crystal  symmetry  functional  atomic volume [Å³/atom]
La5Ge3  P63/mcm  vdW-DF2  33.0
1T-VSe2  -  vdW-DF2  23.4